First-principles data

## Sc-Zr-Ni compound Sc2ZrNi2 [P4/mbm]
r2SCAN results
wavelength of the reflectance dip: 480 nm
reflectance at the dip: 49 %

## Ti2AgN [R-3m]
r2SCAN results
wavelength of the reflectance dip: 650 nm
reflectance at the dip: 45 %

## Ti-Mn-In compound Ti5Mn4In [P4/mmm]
r2SCAN results
wavelength of the reflectance dip: 470 nm
reflectance at the dip: 51 %

## barium platinum gold germanide Ba2PtAu3Ge4 [P-4m2]
r2SCAN results
wavelength of the reflectance dip: 620 nm
reflectance at the dip: 51 %

## Sc6SiS5 [C2/m]
r2SCAN results
wavelength of the reflectance dip: 660 nm
reflectance at the dip: 17 %

## Y8CP3S4 [R-3m]
r2SCAN results
wavelength of the reflectance dip: 730 nm
reflectance at the dip: 7 %

## barium gold selenide BaAuSe3 [P2_1/m]
r2SCAN+rVV10 results
wavelength of the reflectance dip: 420 nm
reflectance at the dip: 23 %

## strontium iridium arsenide SrIrAs [I4_1md]
r2SCAN results
wavelength of the reflectance dip: 650 nm
reflectance at the dip: 45 %

## Sc-Zr-Ni-Cu compound ScZrNiCu [F-43m]
r2SCAN results
wavelength of the reflectance dip: 400 nm
reflectance at the dip: 36 %

## yttrium gold boride Y2AuB2 [Cmmm]
r2SCAN results
wavelength of the reflectance dip: 390 nm
reflectance at the dip: 32 %

## Ba-Ni-In-Sn compound Ba2Ni4InSn [P-3m1]
r2SCAN results
wavelength of the reflectance dip: 660 nm
reflectance at the dip: 46 %

## VCrPd [P4/nmm]
r2SCAN results
wavelength of the reflectance dip: 490 nm
reflectance at the dip: 53 %

## calcium gallium silicide CaGaSi [P6_3/mmc]
r2SCAN results
wavelength of the reflectance dip: 740 nm
reflectance at the dip: 31 %

## LaSn [Cmcm]
r2SCAN results
wavelength of the reflectance dip: 500 nm
reflectance at the dip: 42 %

## Ca2Ni4AsP3 [P-4m2]
r2SCAN results
wavelength of the reflectance dip: 430 nm
reflectance at the dip: 30 %

## samarium aluminum germanide SmAlGe [I4_1md]
r2SCAN results
wavelength of the reflectance dip: 410 nm
reflectance at the dip: 41 %

## rubidium cadmium gallium antimonide Rb2CdGaSb2 [Ibam]
r2SCAN+rVV10 results
wavelength of the reflectance dip: 530 nm
reflectance at the dip: 40 %

## C14 TmOs2
r2SCAN results
wavelength of the reflectance dip: 470 nm
reflectance at the dip: 55 %

## Mg-Ag-Ga compound MgAgGa [I4mm]
r2SCAN results
wavelength of the reflectance dip: 550 nm
reflectance at the dip: 64 %

## HfGeS [P4/nmm]
r2SCAN results
wavelength of the reflectance dip: 690 nm
reflectance at the dip: 39 %

## D03 NdMg3
r2SCAN results
wavelength of the reflectance dip: 420 nm
reflectance at the dip: 45 %

## Mg-Hf-Pd compound Mg4HfPd15 [P4/mmm]
r2SCAN results
wavelength of the reflectance dip: 670 nm
reflectance at the dip: 51 %

## Sc4Rh2Cu3 [C2/m]
r2SCAN results
wavelength of the reflectance dip: 510 nm
reflectance at the dip: 39 %

## Ti-V-In compound Ti2VIn [P4/mmm]
r2SCAN results
wavelength of the reflectance dip: 690 nm
reflectance at the dip: 48 %